First-principles data

Calculations on BaLa₂HfO₆ (R3) with RS-DDH yield a computed bandgap energy of 6.10 eV.
Calculations on Ti₂V₂Ru (R3̄m) with HSE06 yield a min. optical phonon freq. at Γ (imag. as negative) of 168.7 cm-1.